First-principles data

Formula  Case  Method  Result
pair of neutral Ga and W atoms in vacuum  lowest-lying electronic state obtained  scalar-relativistic r2SCAN  energy gap between the two lowest electronic configurations found at 0.6 Å 0.46 eV; energy gap between the two lowest electronic configurations found at 0.8 Å 0.17 eV; energy gap between the two lowest electronic configurations found at 0.9 Å 0.53 eV; energy gap between the two lowest electronic configurations found at 1 Å 0.65 eV; energy gap between the two lowest electronic configurations found at 1.1 Å 0.01 eV; energy gap between the two lowest electronic configurations found at 1.2 Å 0.65 eV
pair of neutral Cd and Lu atoms in vacuum  lowest-lying electronic state obtained  scalar-relativistic r2SCAN  energy gap between the two lowest electronic configurations found at 1 Å 0.61 eV; energy gap between the two lowest electronic configurations found at 1.1 Å 0.32 eV; energy gap between the two lowest electronic configurations found at 1.2 Å 0.03 eV; energy gap between the two lowest electronic configurations found at 1.3 Å 0.24 eV; energy gap between the two lowest electronic configurations found at 1.4 Å 0.48 eV; energy gap between the two lowest electronic configurations found at 1.5 Å 0.61 eV